Within r²SCAN+SOC, the B12 Th1 (001) surface (Fm3̄m) (7.6 Å film) is found to have a work function of 4.98 eV.

Within LAK, a lead substitutional in body-centered cubic Mo (1 in 32) (remark: doubtful: it includes the strain energy of another functional's geometry) is found to have a substitution energy E_sub of 2.26 eV.

The (100) surface of Y2Sc2InN5 (C2/m) (9.6 Å film) was studied in r²SCAN+SOC (remark: doubtful: it includes the strain energy of another functional's geometry), where its specific surface energy equals 2.90 J m⁻².

Li8PNH2 (I-4) was studied in vdW-DF2, where its volume equals 12.5 Å3/atom.

Al2 Ga2 In1 Sb5 (R3m) was studied in LDA (remark: doubtful: it includes the strain energy of another functional's geometry), where its formation energy per atom equals -0.14 eV/atom.

A substitutional silver impurity at the indium site in C1 In1 Ti2 (P6₃/mmc) (25% Ag) was studied in r²SCAN, where its lattice parameter a equals 3.114 angstrom, its cell length c equals 14.12 angstrom, its average distance from the impurity site to the 12 nearest atoms equals 3.033 angstrom and its change in average atomic volume equals -1.497 %.

Within PBEsol0, a neutral vacancy on the indium sublattice (site 3 of 4) in Al3 B1 Ga1 In4 N12 Sc3 (P3) (24-atom cell) (remark: doubtful) is found to have a calculated largest energy gap near the Fermi level of 1.846 eV.

Within optB88-vdW, a neutral S-on-Se antisite (site 1 of 3) in Nb2SSe3 (P-6m2) (36-atom cell) (remark: doubtful) is found to have a density of states within about 0.4 eV of the Fermi energy of 0.723 states/eV per atom.